Computed values

orthorhombic Sr(ClO3)2 (Fdd2) / r2SCAN / band gap pressure coefficient -1.2 meV/GPa / calculated volume deformation potential of the band gap a_V 0.05 eV / calculated derivative of the smallest direct gap with respect to ln V 0.08 eV / bulk modulus −V(∂P/∂V) 41.8 GPa
orthorhombic Na2Mo2O7 (Cmce) / r2SCAN / band gap pressure coefficient 5.8 meV/GPa / calculated volume deformation potential of the band gap a_V -0.27 eV / calculated derivative of the smallest direct gap with respect to ln V -0.26 eV / bulk modulus −V(∂P/∂V) 46.5 GPa
monoclinic In2Sn2Te5 (C2/m) / r2SCAN+rVV10 / band gap pressure coefficient -320 meV/GPa / calculated volume deformation potential of the band gap a_V 6.37 eV / calculated derivative of the smallest direct gap with respect to ln V 4.46 eV / bulk modulus −V(∂P/∂V) 19.9 GPa
monoclinic RhAs2 (P2_1/c) / r2SCAN / band gap pressure coefficient 3.4 meV/GPa / calculated volume deformation potential of the band gap a_V -0.50 eV / calculated derivative of the smallest direct gap with respect to ln V -0.10 eV / bulk modulus −V(∂P/∂V) 146 GPa
rhombohedral TlBS2 (R-3m) / r2SCAN / band gap pressure coefficient -36.9 meV/GPa / calculated volume deformation potential of the band gap a_V 0.79 eV / calculated derivative of the smallest direct gap with respect to ln V 0.30 eV / bulk modulus −V(∂P/∂V) 21.5 GPa
triclinic C28H20Cl6FeN4 (P-1) / r2SCAN+rVV10 / band gap pressure coefficient -24.7 meV/GPa / calculated volume deformation potential of the band gap a_V 0.30 eV / calculated derivative of the smallest direct gap with respect to ln V 0.23 eV / bulk modulus −V(∂P/∂V) 12.3 GPa
SrDy2O4 (Pnma) / r2SCAN (remark: 4f levels left out) / band gap pressure coefficient -6.2 meV/GPa / calculated volume deformation potential of the band gap a_V 0.73 eV / calculated derivative of the smallest direct gap with respect to ln V 0.73 eV / bulk modulus −V(∂P/∂V) 118 GPa
monoclinic CaMg2F6 (C2/m) / r2SCAN / band gap pressure coefficient 61.3 meV/GPa / calculated volume deformation potential of the band gap a_V -4.38 eV / calculated derivative of the smallest direct gap with respect to ln V -4.10 eV / bulk modulus −V(∂P/∂V) 71.5 GPa
Ga3PSe3 (Pmn21) / r2SCAN / band gap pressure coefficient 57.7 meV/GPa / calculated volume deformation potential of the band gap a_V -2.60 eV / calculated derivative of the smallest direct gap with respect to ln V -2.60 eV / bulk modulus −V(∂P/∂V) 45.0 GPa
monoclinic Sr2ZnRhO6 (P2_1/c) / r2SCAN / band gap pressure coefficient 4.4 meV/GPa / calculated volume deformation potential of the band gap a_V -0.63 eV / calculated derivative of the smallest direct gap with respect to ln V -0.63 eV / d ln M/d ln V 0.16 / bulk modulus −V(∂P/∂V) 144 GPa
cubic BiRhSe (P2_13) / r2SCAN / band gap pressure coefficient 12.3 meV/GPa / calculated volume deformation potential of the band gap a_V -1.38 eV / calculated derivative of the smallest direct gap with respect to ln V -0.76 eV / bulk modulus −V(∂P/∂V) 112 GPa
rhombohedral MnSc6O12 (R-3) / r2SCAN+U / band gap pressure coefficient -1.9 meV/GPa / calculated volume deformation potential of the band gap a_V 0.35 eV / calculated derivative of the smallest direct gap with respect to ln V 0.47 eV / d ln M/d ln V 0.39 / bulk modulus −V(∂P/∂V) 188 GPa
PrTm3S6 (P21/m) / r2SCAN (remark: 4f levels left out) / band gap pressure coefficient -35.9 meV/GPa / calculated volume deformation potential of the band gap a_V 2.88 eV / calculated derivative of the smallest direct gap with respect to ln V 2.88 eV / bulk modulus −V(∂P/∂V) 80.1 GPa
rhombohedral CdIn4As4S (R3m) / r2SCAN+rVV10 / band gap pressure coefficient 66.9 meV/GPa / calculated volume deformation potential of the band gap a_V -4.01 eV / calculated derivative of the smallest direct gap with respect to ln V -4.01 eV / bulk modulus −V(∂P/∂V) 60.0 GPa
orthorhombic BaCaTe2 (Pmmn) / r2SCAN+rVV10 / band gap pressure coefficient -64.5 meV/GPa / calculated volume deformation potential of the band gap a_V 2.34 eV / calculated derivative of the smallest direct gap with respect to ln V 2.34 eV / bulk modulus −V(∂P/∂V) 36.2 GPa
monoclinic NiPd2O2(SeO4) (C2/c) / r2SCAN+U / band gap pressure coefficient 17.7 meV/GPa / calculated volume deformation potential of the band gap a_V -2.51 eV / calculated derivative of the smallest direct gap with respect to ln V -3.03 eV / d ln M/d ln V 0.06 / bulk modulus −V(∂P/∂V) 142 GPa